| compound | space group | case | theory | remark | result |
|---|---|---|---|---|---|
| wurtzite AlN with Ca on 8.33% of the cation sites and V on 4.17% of the cation sites | - | stress-free, one quasi-random Al42Ca4V2N48 cell, lowest unconstrained path found for polarization reversal in 48 formula units | LDA | not checked against measurements | ferroelectric switching barrier 68.6 meV per formula unit |
| single Mo adatom on free-standing pristine monolayer 1H-MoS2 under 2% biaxial tensile strain | - | - | rev-vdW-DF2 on r2SCAN+rVV10 geometries | the same calculation in r2SCAN+rVV10 missed its lab check | binding energy at the most stable site, relative to the free atom (positive = bound) 3.16 eV; energy of the transition state for crossing the sheet, with the free atom as zero -0.93 eV |
| ZnF2 (110) | - | reaction Zn* + 2 F* + 2 Sn(acac)2(g) → Zn vacancy + Zn(acac)2(g) + 2 SnF(acac)(g) at a top Zn atom (originally bonded to 5 F), 1.65 nm² cell | ωB97M-V//r2SCAN+rVV10 | r2SCAN+rVV10 missed its lab check on which materials etch | ΔE_overall per atom removed 2.40 eV |
| bare α-Al2O3(0001) slab | - | ordered monolayer of the phosphonic acid C11H25O4P (R-PO(OH)2 → RPO3H* + H*, R = 11-hydroxyundecyl, H* on a surface anion), 2.56 molecules per nm², 1 per cell | rev-vdW-DF2 | this kind of calculation missed its lab check; such changes were mostly too negative; protons moved, so the layer isn't quite the equation's product; includes a rearrangement of the surface | Φ_coated − Φ_uncoated (step in E_vac at zero band bending) -0.78 eV |
| bare NiAl(110) | - | surface Ni atom (bonded to 6 Al and 4 Ni, and to I of the adsorbate; 0.1 Å below the adsorbate-free surface's top heavy atom; one of 2 alike) beside intact adsorbed SiH2I2, coverage 1.08 per nm² | r2SCAN on r2SCAN+rVV10 geometries | partly dissociated, with a bond stretched by over 18% | net Bader charge of the nickel atom in the ground state -1.50 e; q_Bader(Ni) with the core hole (hole charge included) -0.70 e |
| Al–Sc co-doped polar o-phase HfO2 (Pca2_1) with Al on 6.25% and Sc on 6.25% of cation sites, compensated by vacancies on 3.12% of O sites | - | stress-free, one quasi-random Hf28Al2Sc2O62 cell, single domain, axis 1 the long one and 3 along the polarization as counted from fluorite | r²SCAN | not checked against measurements; functionals disagree widely | e33 piezoelectric coefficient 0.11 C m⁻² |
| gas-phase reaction Sn(iPr)(NMe2)3 + HF → SnF(NMe2)3 + C3H8 | - | - | PBE0-D3(BJ) | - | magnitude of the imaginary frequency at the transition state 1043 cm^-1; breaking F-H bond length in the transition state 1.170 Å; breaking Sn-C bond length in the transition state 2.452 Å; transition-state C-H bond length (bond being formed) 1.390 Å; transition-state Sn-F bond length (bond being formed) 2.386 Å |
| substitutional N on the O site in amorphous In-Ga-O (In:Ga = 1:5) | - | charge +1, as N bonded to an O, with O bonded to Ga at 1.91 Å, In at 2.25 Å, and N bonded to Ga at 1.89 Å, Ga at 2.02 Å, In at 2.31 Å | r²SCAN | a learned potential made the glass | O–N bond distance 1.496 Å; highest defect-mode frequency in the harmonic, fixed-host approximation 843 cm^-1; net Bader charge of that oxygen atom -0.89 e; net Bader charge of that nitrogen atom -0.91 e |
| amorphous InGaZnO4 | - | Zn atom (bonded to 5 O at 1.99 to 2.21 Å), defect-free, quenched sample 5 | r²SCAN | such values missed their lab check; a learned potential made the glass | ⁶⁷Zn C_Q 19.3 MHz; electric field gradient asymmetry parameter 0.25 |
| Si | Fd-3m, #227 | interstitial Cu at the extrinsic stacking fault on (111), charge +1, relative to its lowest site in the bulk | HSE06 on r2SCAN geometries (VASP) | not checked against measurements; the reference site may not be converged | site energy at 0.4 Å from the fault center with 4 Si neighbors -0.040 eV |
| Ga2O3 with an amorphous structure | - | O atom (bonded to 4 Ga; 3.04 Å from the defect) at interstitial H (charge -1; as H on metal; nearest metals Ga at 1.5 Å, Ga at 3.0 Å, Ga at 3.1 Å, Ga at 3.1 Å and Ga at 3.2 Å) | r²SCAN | such values missed their lab check; a learned potential made the glass; usually not the lowest form at this charge | ¹⁷O NMR quadrupolar coupling parameter C_Q 4.31 MHz; electric field gradient asymmetry parameter 0.14 |
| substitutional N on the O site in amorphous In-Zn-O (In:Zn = 1:2) | - | mean over sites, Fermi level at the conduction band minimum, against ½N2 and ½O2 | DD-PBE0 | a learned potential made the glass; not checked against measurements, and a related check on crystals missed | formation energy in charge state +1 5.37 eV; formation energy in charge state -1 3.77 eV |
| bilayer van der Waals heterostructure of ZrS2 on H-MoTe2 in the antiparallel AbA AcB configuration | - | sites lettered from the bottom, anions in capitals, strained to a common lattice | rev-vdW-DF2 | not checked against measurements; rough, as the gap is nearly or fully closed; sensitive to the choice of valence shells | ΔE_tot w.r.t. AbA BaC stacking 69.29 meV per unit cell; spacing of the atomic planes bounding the van der Waals gap 3.725 Å |
| B-substituted wurtzite GaN (20.8% cation-site substitution) | - | stress-free, one quasi-random Ga38B10N48 cell, lowest unconstrained path found for polarization reversal in 48 formula units | r2SCAN+rVV10 | not checked against measurements | ferroelectric switching barrier 116.2 meV per formula unit |
| bare Ru(0001) slab | - | reaction Zr(NMe2)4 → Zr(NMe2)3* + NMe2* (Zr(NMe2)4 = tetrakis(dimethylamido)zirconium), 1.01 nm² cell, gas at 10 Pa | transition-state theory on optB88-vdW//r2SCAN+rVV10 | r2SCAN+rVV10 missed its lab check on sticking probabilities; crowded by its periodic images; with estimated vibrations | base-10 logarithm of the unimolecular rate constant from the adsorbed state in s⁻¹ at 250 °C 7.7 |
| C | Fd-3m | interstitial H, charge 0, D3d symmetry, atom: the defect's H, with 2 C as neighbours | r²SCAN | - | largest eigenvalue of the on-site force-constant matrix (all other atoms held fixed) 26.1 eV/Å²; on-site force constant along the intermediate principal axis (all other atoms fixed) 4.09 eV/Å²; self-force constant along the softest principal axis with the rest of the lattice frozen 4.05 eV/Å²; harmonic ZPE(H) − ZPE(D) 85 meV |
| La3V2N6 | I4/mmm | r2SCAN structure | LAK | - | average Fermi velocity 4.56 ×10⁵ m/s |
| wurtzite Al0.67Sc0.33N with Gd on 2.08% of the cation sites | - | stress-free, one quasi-random Al31Sc16GdN48 cell | r2SCAN+rVV10 | - | ECN(N) 3.8; average length of bonds to N 1.953 Å |
| Si2H6* → SiH3SiH2* + H* on Si-terminated tetragonal MoSi2(112) with 16.9 preadsorbed Si atoms/nm² | - | 1.24 nm² cell | optB88-vdW//rev-vdW-DF2 | not checked against measurements; the surface itself rearranges; the layer rearranges into a lower form than its reference; the layer has a lower arrangement that the search missed | reaction energy at infinite separation of the adsorbed species -1.33 eV |
| bare Cu(111) | - | ordered monolayer of the thiol C2H6S (R-SH → RS* + ½ H2, R = ethyl) | rev-vdW-DF2 | not checked against measurements; without the metal adatoms that real thiolates bind; a small difference, which magnifies errors | energy change per molecule added on taking the packing density from 3.64 to 4.55 per nm² (negative if energy is released) -1.3 eV; energy change per molecule added on taking the packing density from 4.55 to 5.21 per nm² (negative if energy is released) -1.0 eV |
| AlP | F-43m | Bi on P's site at the intrinsic stacking fault on (111), charge 0 | HSE06 on r2SCAN geometries (VASP) | not checked against measurements | segregation energy at the site closest to the fault plane (negative = bound) -0.026 eV |
| one Rh atom on free-standing monolayer 1H-WS2 with a vacancy of one W and three of its S neighbours (cut from the upper face) | - | - | r2SCAN+rVV10 | this method missed its lab check | binding energy at the most stable site, relative to the free atom (positive = bound) 6.72 eV; energy of the transition state for crossing the sheet, with the free atom as zero -5.85 eV; ΔE at the most stable site vs. bulk Rh -0.93 eV; saddle-point energy for Rh permeation through the sheet, relative to bulk Rh -0.06 eV; ΔE_min (ref. adatom on pristine sheet) -4.04 eV; saddle-point energy for permeation through the sheet, relative to an adatom on the pristine sheet -3.17 eV |
| amorphous In-Ga-Zn-O (In:Ga:Zn = 3:1:1) | - | In atom (bonded to 6 O at 2.07 to 2.51 Å), defect-free, quenched sample 1 | LAK on r2SCAN geometries | such values missed their lab check, which had only other elements; a learned potential made the glass | QCC C_Q for In-115 -299 MHz |
| α-cristobalite SiO2(101) with 4.9 single silanols per nm² | - | band of the torsion of OH bonded to Si (mixed with the bend of OH bonded to Hf; 2 modes per cell) at the reacting site after the step Hf-O-H* + SiCl4 → Hf-O-SiCl3* + HCl (earlier: HfCl4 binds at O-H and loses Cl as HCl, then H2O replaces the grafted group's Cl with OH, releasing HCl (three times)), 1.6 nm² cell | PBEsol | not checked against measurements; a dipole slope is far from the other methods'; the product may have lower forms; rough, from few k-points | total in-plane IR intensity per cell (both components added) 190 km/mol |
| amorphous In-Ga-Zn-O (In:Ga:Zn = 3:2:1) | - | O atom (bonded to 4 In at 2.06 to 2.18 Å), defect-free, quenched sample 1 | r²SCAN | such values missed their lab check; a learned potential made the glass | ¹⁷O NMR quadrupolar coupling parameter C_Q -2.10 MHz; electric field gradient asymmetry parameter 0.83 |
| OH-covered monoclinic HfO2(-111) (2.3 terminal OH nm⁻², 2.3 bridging OH nm⁻²) | - | band of the O-H stretch of hydrogen-bonded OH bonded to two Hf (one mode per cell) at the reacting site after the step O-H* + O-HfCl3* → (O)2HfCl2* + HCl (earlier: HfCl4 binds at O-H and loses Cl as HCl), 1.3 nm² cell | PBEsol | the product may have lower forms | mean internuclear distance r of the bonds taking part in the stretch 1.030 Å |
| the reaction CH2OH* → CHOH* + H* on Al/Rh-terminated RhAl(110) | - | - | r2SCAN+rVV10//rev-vdW-DF2 | the same calculation in rev-vdW-DF2 missed its lab check | activation barrier relative to the adsorbed reactant 0.63 eV |
| otherwise H-covered 4H-SiC(0001) | - | reaction GeH4(g) → GeH3* + H* (dissociative adsorption) at two neighbouring top atoms (bare Si and bare Si), 0.98 nm² cell | rev-vdW-DF2//r2SCAN+rVV10 | not checked against measurements; its electronic state is in doubt; other bonds change too | ΔE_rxn from the separated reactants to the product -1.95 eV |
| cyclo[CH2CH2CHCHCH] adsorbed on Al-terminated γ-TiAl(110) | - | - | r2SCAN+rVV10//rev-vdW-DF2 | the same calculation in rev-vdW-DF2 missed its lab check; the slab's lower magnetic state isn't used | E_form using CH4 gas and H2 gas as references 5.45 eV |
| amorphous indium gallium oxide with an atomic In:Ga ratio of 3:1 | - | In atom (bonded to 6 O at 2.11 to 2.45 Å), defect-free, quenched sample 4 | LAK on r2SCAN geometries | such values missed their lab check, which had only other elements; a learned potential made the glass | QCC C_Q for In-115 -117 MHz |
| A-La2O3 | - | defect pair of an interstitial hydrogen atom and an interstitial hydrogen atom, charge -1, spin 1/2, about C2 symmetry, nucleus: O with 4 La at 2.36 to 2.45 Å and 1 H at 2.46 Å, 2.46 Å from the atom with the most spin, mean of 2 alike | r2SCAN on HSE06 geometries | this charge is never the stable one; in a test radical the isotropic part was over 25% off the all-electron value | ¹⁷O isotropic hyperfine coupling constant -14.3 MHz; ¹⁷O dipolar hyperfine coupling T (A∥ = a_iso + 2T) -10.1 MHz |
| neutral He atom interacting with a neutral Kr atom in vacuum | - | lowest electronic state found, relative to the separate atoms | scalar-relativistic ωB97M-V | the same calculation in r2SCAN missed its lab check on noble gases' repulsion below 80 eV | pair interaction energy at an interatomic distance of 2.2 Å 0.460 eV; pair interaction energy at an interatomic distance of 2.4 Å 0.212 eV; pair interaction energy at an interatomic distance of 2.6 Å 0.093 eV; pair interaction energy at an interatomic distance of 2.8 Å 0.038 eV; pair interaction energy at an interatomic distance of 3 Å 0.014 eV |